compound; system; theory; remark; change in the cell's dipole moment on adsorption (positive if its positive end points outward) [e Å]; zero-point vibrational energy correction to E_ads [eV]; harmonic adsorption entropy at 250 °C and 1 bar [J/(mol K)]
a-HfO2 substrate with 6.7 OH per nm² after the Ru(PhEt)(Et-chd) precursor has reacted with a surface O-H group to give bound O-Ru(PhEt)(Et-chd·H); H2 adsorbed, cell footprint 1.19 nm²; r²SCAN+rVV10; "one patch of a glass that a learned potential made; the precursor's own reaction is doubtful"; -0.03; 0.07; -83